Computed values

- the third transition state in the aqueous cleavage of the Sb-O bond of Sb(OH)2-OSb(OH)2 (a cluster model of the native oxide of a III-V compound of Sb) by water, 3 further explicit waters, in pure water, associative path; at this point: 2 H transfers: ωB97M-V/SMD//B3LYP-D4 Sb-O Wiberg bond order (bond to the leaving group) 0.36, intrinsic atomic orbital charge on the central Sb 1.55 e, intrinsic atomic orbital charge on the leaving O -1.01 e
- intermediate in the aqueous cleavage of the Sb-O bond of Sb(OH)2-OSb(OH)2 (a cluster model of the native oxide of a III-V compound of Sb) by OH⁻, 3 further explicit waters, etchant at 1 mol/L, associative path; at this point: adduct: ωB97M-V/SMD//B3LYP-D4 Sb-O Wiberg bond order (bond to the leaving group) 0.67, intrinsic atomic orbital charge on the central Sb 1.53 e, intrinsic atomic orbital charge on the leaving O -1.03 e
- first intermediate in the aqueous cleavage of the Sb-O bond of Sb(OH)2-OSb(OH)2 (a cluster model of the native oxide of a III-V compound of Sb) by HF2⁻, 3 further explicit waters, etchant at 1 mol/L, associative path; at this point: adduct: ωB97M-V/SMD//B3LYP-D4 Sb-O Wiberg bond order (bond to the leaving group) 0.62, intrinsic atomic orbital charge on the central Sb 1.60 e, intrinsic atomic orbital charge on the leaving O -0.94 e, Sb-F Wiberg bond order (new bond) 0.18
- intermediate in the aqueous cleavage of the Sb-O bond of Sb(OH)2-OSb(OH)2 (a cluster model of the native oxide of a III-V compound of Sb) by H2O2 (keeping its O-O bond), 3 further explicit waters, etchant at 1 mol/L, associative path; at this point: adduct: ωB97M-V/SMD//B3LYP-D4 Sb-O Wiberg bond order (bond to the leaving group) 0.26, intrinsic atomic orbital charge on the central Sb 1.59 e, intrinsic atomic orbital charge on the leaving O -0.88 e
- third intermediate in the aqueous cleavage of the Sb-O bond of Sb(OH)2-OSb(OH)2 (a cluster model of the native oxide of a III-V compound of Sb) by water, 3 further explicit waters, in pure water, associative path; at this point: adduct: ωB97M-V/SMD//B3LYP-D4 Sb-O Wiberg bond order (bond to the leaving group) 0.16, intrinsic atomic orbital charge on the central Sb 1.59 e, intrinsic atomic orbital charge on the leaving O -0.88 e